Calculated properties

r2SCAN+rVV10 run on VCl3 (R-3), two-dimensional (2D) nanosheet, 1 layer thick finished: maximum site-projected spin moment = 1.863 μB
r2SCAN run on Hf2Au (I4/mmm), neutral interstitial H atom, (001)-oriented, in-plane biaxial strain of -0.75%, supercell size 27 atoms finished: near-Fermi-level density of states (DOS, window half-width ≈ 0.4 eV) = 0.436 states/eV per atom
PBE run on (100)-oriented TiSi surface (Cmmm), 5.5 Å thick finished: workfunction = 3.94 eV
PBEsol run on (001)-oriented LuN surface (Fm-3m), 7.0 Å thick finished: valence band maximum below the vacuum level = 3.31 eV